At the HSE06 level, the point defect Sc_Mo (next to 4 S and 2 Se) in Mo3ReS4Se4 (Imm2, no. 44) (1 in 6) (remark: doubtful: the average over energy may be far from the value at the Fermi level itself, and can even change the other way) shows a N(E) within ~0.4 eV of E_F of 0.146 states/eV per atom.

At the PBEsol level, the point defect H_i× in YZr3N4 (Cmmm, no. 65) (32-atom cell) shows a N(E) within ~0.4 eV of E_F of 0.278 states/eV per atom.

According to r2SCAN, Ag7Cu (I4/mmm, no. 139) has a N(E) within ~0.4 eV of E_F of 0.266 states/eV per atom.

According to r2SCAN, Ge7SiC4 (P3m1) has a N(E) within ~0.4 eV of E_F of 0.166 states/eV per atom.